Simulation summary

r2SCAN predicts that interstitial H in amorphous In-W-Zn oxide (In:W:Zn = 3:1:2) (mean over O sites bonded to 1 In + 2 Zn) (remark: a learned potential made the glass; not checked against measurements) has a relative energy with respect to the average oxygen site, charge +1 of 0.15 eV.
r2SCAN predicts that H interstitial in 3:1:2 (In:Si:Zn) amorphous In-Si-Zn oxide (mean over O sites bonded to 2 In + 2 Zn) (remark: a learned potential made the glass; not checked against measurements) has a relative energy with respect to the average oxygen site, charge +1 of -0.24 eV.